Sn_In + H near the a-Al2O3/bixbyite-In2O3(001) interface, 0.9 Å into the bixbyite In2O3 from interface 1 / HSE06 (remark: one site in one model; not checked against measurements) / H binding energy E_b (vs. free atom, E_F at the bixbyite In2O3 VBM, positive = bound): 5.13 eV / E_bind(H) (isolated-atom reference, exothermic positive, E_F at midgap of bixbyite In2O3): 3.83 eV / energy gain on capture of a neutral H atom from vacuum (Fermi level at the CBM of In2O3 in the bixbyite structure, positive if exothermic): 2.53 eV
carbon (C) (#227), Sn–vacancy complex (Sn_C–Vac_C), charge -2, atom: C with 3 C at 1.51 Å and 1 Sn at 2.09 Å, 2.1 Å from the defect / HSE06 ΔSCF on r²SCAN geometries (remark: such values missed their lab check) / C 1s core-level shift relative to the perfect crystal: -3.85 eV
anatase TiO2 with 4 interstitial H and 1 Ti vacancy in 8 formula units, lowest arrangement found, stress-free, space group P1 / r²SCAN+rVV10 (remark: not checked against measurements) / minimum bond length around H: 0.980 angstrom / effective co-ordination number of hydrogen: 1
one Ne atom on free-standing monolayer h-BN with a four-atom hole (one N and its three neighbours) whose 6 rim atoms are replaced by O / rev-vdW-DF2 on r²SCAN+rVV10 geometries (remark: r2SCAN+rVV10 missed its lab check on the few such cases measured; partly strain, at r2SCAN+rVV10's lattice constant) / ΔE_TS for permeation (vs. free gas): 0.308 eV / translocation barrier measured from the physisorption minimum: 0.349 eV
α-cristobalite SiO2(101) with 4.9 single silanols per nm², reaction O-Hf(C5H5)(NMe2)2* + H2S → O-Hf(C5H5)(NMe2)(SH)* + HNMe2 (co-reactant's ligand exchange; following O-H* + HfCp(NMe2)3 → O-Hf(C5H5)(NMe2)2* + HNMe2; the grafted Hf is bonded to one O of the surface), 1.63 nm² cell / transition-state theory on HSE06-D3(BJ)//r²SCAN+rVV10 (remark: r2SCAN+rVV10 missed its lab check on barriers; a lower path may exist) / lg(k/s⁻¹), adsorbed state → TS, at 300 °C: 7.1 / lg(k/s⁻¹), adsorbed state → TS, at 400 °C: 7.9
bare GaN(10-10), surface Ga atom (bonded to 3 N, and to O of the adsorbate; level with the adsorbate-free surface's top heavy atom) beside intact adsorbed acetic acid, coverage 1.01 per nm² / r²SCAN+rVV10 (remark: at best metastable, as a reacted form is lower) / shortest Ga–N bond: 1.92 angstrom / longest Ga–N bond length: 1.98 angstrom / Ga–O(ads) bond length: 1.85 angstrom
gaseous AuCl(C2H4)⁻, doublet, anion of: chloro(ethylene)gold / ωB97X-D3(BJ) / ZPVE: 1.400 eV / lowest normal-mode frequency (harmonic): 82 cm^-1 / highest harmonic frequency: 3223 cm^-1
gas-phase reaction TaCl4(O2CH) → TaHCl4 + CO2 / r²SCAN-D4//PBE0-D3(BJ) (remark: not checked against measurements) / reaction enthalpy at 298 K: 118.8 kJ/mol
PtAl2 (Fm-3m), fluorite-type structure / r2SCAN / Bader charge of Al (on the site beside 4 Pt and 6 Al): 1.93 e / Bader charge of Pt (on the site beside 8 Al): -3.87 e
reaction Zn(C2H5)(hfac)* → Zn(hfac)* + C2H5* on Cu(111), hfac: hexafluoroacetylacetonate / optB88-vdW//rev-vdW-DF2 (remark: the same calculation in rev-vdW-DF2 missed its lab check) / energy barrier for the surface reaction from the adsorbed initial state: 0.31 eV / apparent activation energy relative to the gas-phase reactant: -1.07 eV
elementary step Co(CO)4* → Co(CO)3* + CO* on CoSi(100) with mixed Co/Si termination / optB88-vdW//rev-vdW-DF2 (remark: the same calculation in rev-vdW-DF2 missed its lab check; it probably has a faster way to split; no saddle was found on the path; a reactant or product has no intact minimum) / E_max(proposed path) − E(gas-phase reactant): -2.76 eV
methylated silica glass (SiCOH) with three Si atoms per methyl group (simulation cell Si30C10O55H30), one Ne atom, at one cell's bottleneck, in a ring of 11 Si and 11 O atoms, centred 1.74 Å from the nearest atom of the undisturbed glass, closest contact Ne to H 2.16 Å / r²SCAN+rVV10 (remark: not checked against measurements; the glass is a bond-switching model) / permeation activation energy E_P (maximum along the most favorable pathway through the glass, measured from the free gas): 0.28 eV / diffusion barrier (highest point on the lowest-barrier path through the glass, relative to the lowest-energy site): 0.41 eV / ΔE_ZPE for the barrier to permeation: 0.02 eV
gas-phase dissociation AlMe(NEt2) → AlMe + NEt2 / r²SCAN-D4//ωB97X-D3(BJ) (remark: not checked against measurements) / bond cleavage energy at 0 K: 2.44 eV
sapphire (aluminium oxide), Cr at the Al position (Cr_Al) / r2SCAN / d_min(Cr–O), q = +3: 1.72 angstrom / off-center distance of the Cr dopant, charge state +3: 0.01 angstrom / d_min(Cr–O), q = 0: 1.94 angstrom / off-center distance of the Cr dopant, charge state 0: 0.03 angstrom / d_min(Cr–O), q = -1: 1.97 angstrom / off-center distance of the Cr dopant, charge state -1: 0.09 angstrom
gaseous PtOF⁺, triplet, cation of: fluorooxoplatinum / r²SCAN-D4//ωB97X-D3(BJ) (remark: the singlet is spin-contaminated, so the true gap is probably about twice this) / singlet–triplet electronic energy gap (E_S − E_T): 0.09 eV
gas-phase reaction [Y(NH2)3]2 → 2 Y(NH2)3 / a collision-limit estimate on CCSD(T)//PBE0-D3(BJ) (remark: not checked against measurements) / log10 of an upper bound on the high-pressure rate constant in s⁻¹ at 200 °C: -12.0 / log10 of an upper bound on the high-pressure rate constant in s⁻¹ at 300 °C: -6.4 / log10 of an upper bound on the high-pressure rate constant in s⁻¹ at 400 °C: -2.5